Computed values

Crystal; Space group; System; Functional; Atomic magnetic moment of molybdenum [Bohr magnetons]
Rh; Fm-3m; solute Mo on the (111) surface, unreconstructed, with the B step (close-packed, with a triangular microfacet), on the vicinal (332) surface with terraces 12.3 Å wide, one Mo per 8.0 Å of step, with Mo as an adatom on the terrace, in an hcp hollow; PBEsol; 0.0